AM05 gives Ag2AcBSe3S (P1) (remark: doubtful: it includes the strain energy of another functional's geometry) an AcAg2BS4–AcAg2BSe4 mixing energy (I222 endmembers as reference) of 3.518 meV/atom.
hybrid DFT (HSE06) gives Ag2AcBSe2S2 (C2) (remark: doubtful) an AcAg2BS4–AcAg2BSe4 mixing energy (I222 endmembers as reference) of 4.079 meV/atom.